Simulation summary

Task: estimate the DFT (r2SCAN) result for O interstitial near the o-HfO2(100)/a-SiO2 interface (1.2 Å into the amorphous SiO2 from interface 1, bonded to 2 O at charge +2, bonded to 1 Hf + 1 Si at charge -2) (remark: one site in one model; shallow levels aren't counted; includes a wider rearrangement of the stack; the defect moves or rebonds away from this site; its depth differs with its charge).
Answer: lowest-formation-energy charge state at the VBM of orthorhombic HfO2 1 e and thermodynamically stable charge state at E_F = E_CBM of orthorhombic HfO2 -2 e